Computed values

r2SCAN run on monoclinic SrCa₅Ag₆ (space group P2/m, No. 10) finished: optical dielectric constant (real part, 633 nm) = -6.6, optical dielectric constant (imaginary part, 633 nm) = 12
r2SCAN run on monoclinic ZrZn₁₁Al (space group C2/m, No. 12) finished: optical dielectric constant (real part, 633 nm) = 10, optical dielectric constant (imaginary part, 633 nm) = 36
r2SCAN run on CmCr2B6 (space group Immm) finished: optical dielectric constant (real part, 633 nm) = 0.55, optical dielectric constant (imaginary part, 633 nm) = 17
r2SCAN run on LaSc2Au3 (space group P4/mmm) finished: optical dielectric constant (real part, 633 nm) = -3.2, optical dielectric constant (imaginary part, 633 nm) = 9.5
r2SCAN run on monoclinic Ca₂Y₃S₆ (space group C2/m, No. 12) finished: optical dielectric constant (real part, 633 nm) = 3.6, optical dielectric constant (imaginary part, 633 nm) = 0.26
r2SCAN run on hexagonal Mg₆ZnAl₂ (space group P-62m, No. 189) finished: optical dielectric constant (real part, 633 nm) = -33, optical dielectric constant (imaginary part, 633 nm) = 25
r2SCAN run on Ca5PdZn4 (space group P4/mmm) finished: optical dielectric constant (real part, 633 nm) = -7.1, optical dielectric constant (imaginary part, 633 nm) = 4.8
r2SCAN run on La2Pd4Ga3Bi (space group P-4m2) finished: optical dielectric constant (real part, 633 nm) = -9.5, optical dielectric constant (imaginary part, 633 nm) = 14
r2SCAN run on rhombohedral Sc₄Pt₂Cu (space group R-3m, No. 166) finished: optical dielectric constant (real part, 633 nm) = -4.0, optical dielectric constant (imaginary part, 633 nm) = 9.8
r2SCAN run on hexagonal PaSi₂ (space group P6/mmm, No. 191) finished: optical dielectric constant (real part, 633 nm) = -2.4, optical dielectric constant (imaginary part, 633 nm) = 14
r2SCAN run on orthorhombic SrIr₂Ga₂ (space group Fddd, No. 70) finished: optical dielectric constant (real part, 633 nm) = 3.5, optical dielectric constant (imaginary part, 633 nm) = 14
r2SCAN run on cubic CaCoP (space group P2₁3, No. 198) finished: optical dielectric constant (real part, 633 nm) = -1.5, optical dielectric constant (imaginary part, 633 nm) = 14
r2SCAN run on Sc2IrAl3 (space group R-3m) finished: optical dielectric constant (real part, 633 nm) = -3.5, optical dielectric constant (imaginary part, 633 nm) = 17
r2SCAN+rVV10 run on PtAsTe4 (space group C2/m) finished: optical dielectric constant (real part, 633 nm) = -17, optical dielectric constant (imaginary part, 633 nm) = 25
r2SCAN run on orthorhombic Sc₄As₃S (space group Cmmm, No. 65) finished: optical dielectric constant (real part, 633 nm) = 8.9, optical dielectric constant (imaginary part, 633 nm) = 8.7
r2SCAN run on orthorhombic Ba₃Au₄ (space group Immm, No. 71) finished: optical dielectric constant (real part, 633 nm) = -3.2, optical dielectric constant (imaginary part, 633 nm) = 10